crystal & symmetry & functional & D(E) averaged from about 0.4 eV below to about 0.4 eV above E_F [states/eV per atom] & spin polarization around the Fermi energy [%] \\
\hline
VTaTi2Se8 & Cmm2, No. 35 & GGA-PBEsol & 0.511 & 34.22 \\